Computed values

Q: What does r2SCAN+rVV10 give for monoclinic GaSe$_{3}$Si [C2/m, No. 12]?
A: The electron effective mass is 0.91 m_0.

Task: estimate the r2SCAN + SOC result for ScTiAl4 [F-43m].
Answer: orbital moment μ$_{L}$ of Ti for spins parallel to the a axis -0.011 μ_B

Q: What does r2SCAN give for monoclinic P$_{5}$Y$_{6}$ [C2/m, No. 12]?
A: The elastic stiffness constant C$_{44}$ is 64.7 GPa, the elastic stiffness constant C$_{55}$ is 65.5 GPa, the elastic stiffness constant C$_{66}$ is 53.8 GPa, the elastic stiffness constant C$_{15}$ is -14.9 GPa, the elastic stiffness constant C$_{25}$ is 15.1 GPa and the elastic stiffness constant C$_{35}$ is 0.1 GPa.

Q: What does r2SCAN give for monoclinic Ba$_{3}$Si$_{2}$Zn$_{2}$ [C2/m, No. 12]?
A: The ρλ product along the least favorable axis is 56.1 ×10⁻¹⁶ Ω m².

Q: What does r2SCAN give for hexagonal iron tetraboride [P6$_{3}$/mmc, No. 194]?
A: The 3d orbital population per Fe atom (occupied states) is 6.8, the DOS-weighted average of E − E$_{F}$ over occupied Fe 3d states is -2.83 eV, the 2p orbital population per B atom (occupied states) is 2.4 and the DOS-weighted average of E − E$_{F}$ over occupied B 2p states is -6.59 eV.

Task: estimate the r2SCAN+rVV10 result for NbVSe4 [P2/m].
Answer: elastic stiffness constant C$_{46}$ -0.2 GPa

Q: What does r2SCAN give for Na3In3RuO8 [R-3m]?
A: The electron mass m* in the basal (ab) plane is 5.7 m_0.

Task: estimate the r2SCAN result for La2Zn2Ga [Cmmm].
Answer: g(E$_{F}$) 0.89 per eV per atom